Simulation summary

Mg2SnSb2 [P-3m1] / r2SCAN+rVV10 / calculated density 4.86 g/cm³ / cohesion energy 2.82 eV/atom
Ta3W4Si14 [C222], NSP calculation / r2SCAN+rVV10 / calculated density 9.62 g/cm³ / cohesion energy 6.36 eV/atom / electronic density of states at the Fermi level N(E_F) 0.194 per eV per atom
MgBe4Te4S [P3m1] / r2SCAN+rVV10 / calculated density 4.44 g/cm³ / energy above the lowest-energy combination of other phases 33 meV atom⁻¹ / cohesion energy 3.74 eV/atom
BaInBrF [Cmcm] / r2SCAN / calculated density 5.12 g/cm³ / cohesion energy 4.17 eV/atom / electronic density of states at the Fermi level N(E_F) 0.14 per eV per atom